Computed values

Compound  Symmetry  Case  Method  Remark  Result
hydroxylated α-Al2O3(0001) with 15.3 bridging OH/nm²  -  reaction OH* + CF3COOH → O2CCF3* + H2O (surface group's replacement), in-plane supercell area 1.37 nm²  r2SCAN+rVV10  not checked against measurements  reaction energy after desorption of the gaseous product, relative to the separated reactants -0.31 eV
ZrN  Fm-3m  tin at an interstitial site  PBEsol on r2SCAN geometries  not checked against measurements; it pushes an atom of N off its site  Sn defect formation energy (reference: elemental bulk Sn) 12.31 eV
an O vacancy holding two H in amorphous In-Zn oxide (In:Zn = 5:1)  -  mean over sites  HSE06  a learned potential made the glass; not checked against measurements; the RPA puts such levels lower in energy  charge-state transition level (2+/0) under the CBM -1.22 eV; E_C − ε(+2/0) after any downhill hop in each charge state -1.09 eV
reaction Si(CH3)2(N(C(CH3)(NCH3))(CH3))* → Me-amd* + Si(CH3)2* on Cu(111)  -  Me-amd: N,N'-dimethylacetamidinate  rev-vdW-DF2  -  nitrogen-silicon distance in the activated complex (bond being broken) 2.90 angstrom; rigid-slab imaginary frequency at the first-order saddle point, given as a positive number 95 cm^-1; net atomic Bader charges summed over the adsorbate in the transition state -0.21 e; ZPVE correction to the forward barrier height -0.06 eV
amorphous multicomponent oxide with In, Ga and Zn cations in a mole ratio of 2:1:1  -  Zn atom (bonded to 4 O; to 5 O without the defect; 2.22 Å from the defect) at an O vacancy (charge 0; the missing O was bonded to 2 In, 1 Ga and 1 Zn; nearest metals Ga at 1.7 Å, In at 2.0 Å, In at 2.2 Å, Zn at 2.2 Å and Zn at 3.1 Å)  HSE06 on r2SCAN geometries  such values missed their lab check; a learned potential made the glass; it may ionize in a larger cell  zinc-67 quadrupolar coupling C_Q 19.6 MHz
GaInZnO4  R3m  titanium incorporated on the indium sublattice, orientationally averaged, ordered configuration, 1×10²⁰ cm⁻³ defects in the +1 charge state, without scattering by free carriers  r2SCAN + T-matrix and Boltzmann transport  this method missed its lab check on dopants that give free carriers; the defect's scattering is probably a little low; the change in the bonds probably reaches beyond the atoms calculated; the real, disordered material conducts heat much less well; probably a little high, from the phonon mesh  loss of lattice thermal conductivity (LTC) at room temperature 10 %; defect-induced thermal resistivity at room temperature 4.7 m K/kW
formation of Al(CH3CH(CH2)CH3)* and F* from Al(CH3CH(CH2)CH3)F* on the RhAl(110) surface terminated by aluminum and rhodium  -  -  r2SCAN+rVV10//rev-vdW-DF2  the same calculation in rev-vdW-DF2 missed its lab check  E_a from the adsorbed reactant 0.85 eV
monoclinic HfO2  P21/c  Cu on Hf's site, charge 0, spin 1/2, about C1 symmetry, nucleus: O with 3 Hf at 2.07 to 2.15 Å, 2.66 Å from the atom with the most spin  HSE06  a lower, rearranged state exists  isotropic ¹⁷O hyperfine constant A_iso -5.52 MHz; axial component of the ¹⁷O hyperfine tensor, (A∥ − A_iso)/2 -4.90 MHz; ¹⁷O quadrupole coupling constant 1.14 MHz; nuclear quadrupole coupling asymmetry η 0.57; Voronoi atomic spin population ρ 0.026 electrons; l = 0 projected spin population in the atom's PAW sphere 0.001 electrons
film of SiO2 on (001) Si0.75Ge0.25 fully strained to Si  -  model's only Si atom bonded to two Si, one H and one O in the Si0.75Ge0.25 in a stack  PBEsol on HSE06 geometries  atoms' shifts narrowly missed their lab check; one small model of the interface; the alloy is an ordered stand-in; the frozen core made Si's shifts 12% too large in test molecules  initial-state Si 2p binding-energy shift (relative to the mean line inside the Si0.75Ge0.25) 0.18 eV
chlorine at the coincidence-lattice interface of molybdenum (110) with the nitrogen-terminated (111) face of TiN  -  area per solute 0.98 nm², supercell with 14:13 surface cells, rotation angle 0.8°, in-plane strains in TiN of 0.2% and -2.7%  r2SCAN  not checked against measurements; an idealized interface, with no sites tried inside the TiN; the fracture surfaces are metastable  solute free-surface segregation energy, TiN fracture surface vs bulk Mo substitutional site (negative if favourable) -5.24 eV
a single Cu adatom on Ta(110) under 3% of biaxial compression  -  -  transition-state theory on RPBE with r2SCAN+rVV10's prefactor  not checked against measurements  adatom hop rate per path along the easy diffusion direction at 25 °C 3.5e+07 s⁻¹; adatom hop rate per path along the easy diffusion direction at 100 °C 2.9e+08 s⁻¹; adatom hop rate per path along the easy diffusion direction at 250 °C 3.2e+09 s⁻¹; adatom hop rate per path along the easy diffusion direction at 400 °C 1.2e+10 s⁻¹
adsorbate-free Si(001)-(2×1)  -  neutral In atom on Si's site, in-plane supercell area 2.36 nm²  HSE06-D3(BJ)//r2SCAN+rVV10  r2SCAN+rVV10 missed its lab check; includes a rearrangement of the surface; its electronic state is in doubt; may include the trapping of the dopant's carrier  E(layer 4, under a dimer row) − E(layer 9) -0.71 eV
4H-SiC  P63mc  Ta on C's site, 4H polytype, quasi-cubic (k) C site, charge +1, Ta relaxed off the site  PBEsol  from a small supercell, whose images affect the defect strongly  tantalum–silicon separation for the 4th closest Si in the combined coordination environment of Ta and its unrelaxed site 2.67 angstrom; longitudinal spring constant between tantalum and its 4th nearest silicon atom among the neighbors of its relaxed and initial positions 5.2 eV/Å²
Hf0.5Zr0.5O2 in the polar orthorhombic Pca2_1 phase  -  (101) film, -2% biaxial strain, one Hf16Zr16O64 SQS  r2SCAN+rVV10  not checked against measurements  a lattice parameter 5.249 angstrom; unit-cell parameter b 4.939 angstrom; c-axis lattice parameter 5.055 angstrom
reaction Cu(acac)2* → Cu(acac)* + acac* on Al-terminated θ-CuAl2(001) precovered with 2.7 C2H5 per nm²  -  1.83 nm² cell, acac: acetylacetonate  r2SCAN+rVV10//rev-vdW-DF2  the same calculation in rev-vdW-DF2 missed its lab check on clean surfaces' barriers; the saddle has no imaginary mode on a rigid slab; the surface itself rearranges; the clean surface's value is doubtful; it binds differently on the clean surface  TS energy shift, covered minus clean surface, gas-referenced 0.04 eV
Os2LaB2  Fddd  structure optimized with r2SCAN, axes chosen so that c > b > a  r2SCAN  -  ballistic conductance per unit area across the (001) plane 0.321 ×10¹⁵ S/m²; ballistic conductance per unit area across the (100) plane 0.196 ×10¹⁵ S/m²; ballistic conductance per unit area across the (010) plane 0.335 ×10¹⁵ S/m²; ballistic conductance per unit area across the (110) plane 0.251 ×10¹⁵ S/m²; ballistic conductance per unit area across the (101) plane 0.263 ×10¹⁵ S/m²; ballistic conductance per unit area across the (011) plane 0.343 ×10¹⁵ S/m²